Simulation summary

Formula & Symmetry & Functional & Result \\
\hline
MnGa2S4 & P-42m & r2SCAN with spin–orbit coupling & orbital moments (spins along c, Mn) 0.003 μB; orbital moments (spins along a, Mn) 0.006 μB \\
AlZnFe$_4$ & Cmcm, orthorhombic & r2SCAN with spin–orbit coupling & orbital moments (spins along b, Zn) -0.002 μB; orbital moments (spins along b, Al) -0.002 μB; orbital moments (spins along c, Zn) -0.002 μB; orbital moments (spins along c, Al) -0.003 μB \\
FeCoB & Fmmm & r2SCAN with spin–orbit coupling & orbital moments (spins along a, Fe) 0.037 μB; orbital moments (spins along a, B) -0.002 μB; orbital moments (spins along c, Fe) 0.045 μB; orbital moments (spins along c, B) -0.001 μB \\
PtNiCo & I4mm, tetragonal & r2SCAN with spin–orbit coupling & orbital moments (spins along c, Co) 0.098 μB; orbital moments (spins along c, Pt) 0.071 μB; orbital moments (spins along [110], Co) 0.056 μB; orbital moments (spins along [110], Ni) 0.040 μB; orbital moments (spins along [110], Pt) 0.078 μB \\
K$_2$GeVF$_6$ & P$\bar{1}$, triclinic & r2SCAN with spin–orbit coupling & orbital moments (spins along [0.46 1 −0.28], V) -0.028 μB; orbital moments (spins along [−0.81 1 −0.96], V) -0.028 μB \\
TaV4Sb4 & I4/m & r2SCAN with spin–orbit coupling & orbital moments (spins along [0.16 1 0], V) -0.041 μB; orbital moments (spins along c, V) -0.036 μB \\
MnCaGe$_3$ & P6$_3$/mmc, hexagonal & r2SCAN with spin–orbit coupling & orbital moments (spins along c, Mn) 0.016 μB; orbital moments (spins along a, Mn) 0.021 μB \\
CoFeZr & Imma, orthorhombic & r2SCAN with spin–orbit coupling & orbital moments (spins along c, Zr) -0.027 μB; orbital moments (spins along c, Fe) 0.056 μB; orbital moments (spins along b, Zr) -0.020 μB \\